{"compound": "Hf2ZrAl", "space_group": "No. 25", "method": "WC", "N(E) within ~0.4 eV of EF [states/eV per atom]": 0.917}
{"compound": "pyrite-type palladium diarsenide", "method": "WC", "N(E) within ~0.4 eV of EF [states/eV per atom]": 0.252}
{"compound": "HfZrH4", "space_group": "No. 74", "method": "LDA", "N(E) within ~0.4 eV of EF [states/eV per atom]": 0.238}
{"compound": "AgAl6", "space_group": "No. 12", "system": "Mg_Ag defect, 1-in-4 replacement", "method": "PBEsol", "remark": "doubtful", "N(E) within ~0.4 eV of EF [states/eV per atom]": 0.381}
{"compound": "scandium monosulfide", "space_group": "No. 71", "method": "PBE+D2", "N(E) within ~0.4 eV of EF [states/eV per atom]": 0.544}
{"compound": "Hf3NbC4", "space_group": "No. 166", "system": "V_Hf× defect (site 2 of 2), cell size N_atoms = 32", "method": "PBE", "N(E) within ~0.4 eV of EF [states/eV per atom]": 0.307}
{"compound": "HfZr3N4", "space_group": "No. 221", "system": "Nb_Hf defect, 1-in-4 replacement", "method": "r2SCAN", "N(E) within ~0.4 eV of EF [states/eV per atom]": 0.291}
{"compound": "SrRuO3", "space_group": "Pnma", "method": "r2SCAN", "N(E) within ~0.4 eV of EF [states/eV per atom]": 0.821}